Within DFT-r2SCAN, hexagonal Ni$_2$TaSi [P6$_3$mc] is found to have a volume of 12.3 Å³ per atom.
CuAl3O6 [Cm] was studied in DFT-r2SCAN, where its formation energy equals -2.57 eV per atom.